Calculated properties

MgSe₂Te₄Zn₅ [P3m1], -1.2% (0001) biaxial strain by PBEsol -> hole mass (harmonic mean over directions) 0.286 m_e, energy relative to the unstrained cell 2.613 meV/atom, mean in-plane stress, positive in tension -1.248 GPa
Cl₃CuSn [Pm] by PBEsol (remark: doubtful) -> hole mass (harmonic mean over directions) 1.574 m_e
GaIn₇S₄Se₄ [P3m1], uniaxial [0001] strain of +1.5%, laterally clamped by r²SCAN+D3(BJ) -> hole mass (harmonic mean over directions) 0.377 m_e, energy relative to the unstrained cell 0.521 meV/atom, uniaxial stress, positive in tension 0.462 GPa
Sn3Pb3STe5 [Cm] by r2SCAN -> hole mass (harmonic mean over directions) 0.143 m_e
I₂OS [P2₁/m] by rev-vdW-DF2 (remark: doubtful) -> hole mass (harmonic mean over directions) 1.494 m_e
C₄H₁₂I₄N₂ [P1̄], at p = 3 GPa by rVV10 -> hole mass (harmonic mean over directions) 1.205 m_e
CsRbZnFeH6 [P3m1] by optB88-vdW (remark: doubtful) -> hole mass (harmonic mean over directions) 8.605 m_e
Mg2PbSe2Te [Cmc21] by LMBJ -> hole mass (harmonic mean over directions) 1.079 m_e
F₆GaTl [R3̄], +3% (0001) biaxial strain, out-of-plane dimension fixed by optB88-vdW (remark: doubtful) -> hole mass (harmonic mean over directions) 3.640 m_e
Cd₃SSe₆Zn₄ [Cm] by BLYP -> hole mass (harmonic mean over directions) 0.236 m_e
AuCs₅O₂Se [P4/mmm], lattice parameters set to Cs₅AuO₂Te values by r2SCAN (remark: doubtful) -> hole mass (harmonic mean over directions) 1.978 m_e
C₂HgN₂ [I4̄2d], [110]–[001] shear strain: +1.5% by r²SCAN+D3(BJ) -> hole mass (harmonic mean over directions) 2.277 m_e, energy relative to the unstrained cell 0.068 meV/atom, shear stress 0.062 GPa
AsAuF₆ [Fm3̄m] by r2SCAN (remark: doubtful) -> hole mass (harmonic mean over directions) 2.569 m_e
hexagonal triberyllium dinitride by optB88-vdW -> hole mass (harmonic mean over directions) 0.817 m_e
C₇H₈O₂Te [P1̄], at p = 1 GPa by LDA (remark: doubtful) -> hole mass (harmonic mean over directions) 1.637 m_e
Na2AuGaF6 [C2/m], +1% biaxial strain in the (100) plane, other dimensions held by PBEsol (remark: doubtful) -> hole mass (harmonic mean over directions) 4.955 m_e
C₁₂H₁₂N₂Te₂ [P1̄], at p = 6 GPa by r²SCAN+rVV10 -> hole mass (harmonic mean over directions) 0.762 m_e
LaCN2Cl [P21/m], -3.6% biaxial strain in the (001) plane by revTPSS (remark: doubtful) -> hole mass (harmonic mean over directions) 1.726 m_e
AlGa₃O₆ [R3], +2% (0001) biaxial strain by r2SCAN -> hole mass (harmonic mean over directions) 1.641 m_e, energy relative to the unstrained cell 11.60 meV/atom, mean in-plane stress, positive in tension 9.818 GPa
CoPS [P21/c] by PBEsol (remark: doubtful: the gap is so narrow that the bands may be inverted) -> hole mass (harmonic mean over directions) 0.336 m_e
CaCl₆GeIn₂ [R3] by PBEsol -> hole mass (harmonic mean over directions) 2.329 m_e
AsAuO₆Sr₂ [C2/m] by SCAN (remark: doubtful) -> hole mass (harmonic mean over directions) 3.103 m_e
Pb2HfTiO6 [P4/mmm] by r2SCAN -> hole mass (harmonic mean over directions) 0.467 m_e
B-Ta2O5 [C2/c], +1% biaxial strain in the (100) plane by PBEsol (remark: doubtful) -> hole mass (harmonic mean over directions) 4.100 m_e